Crystal, System, Functional, Remark, Smallest bond length between O of the adsorbate and Rh of the surface [Å], Length of the O–O bond in the adsorbed state [Å]
O2 adsorbed on Rh(211) precovered with 16.9 O per nm², 1.07 nm² cell, rev-vdW-DF2, "the surface itself rearranges; the layer rearranges into a higher form than its reference, and a lower one may exist; the layer has a lower arrangement that the search missed; may include a further rebuilding of the surface; the layer is metastable", 1.92, 1.34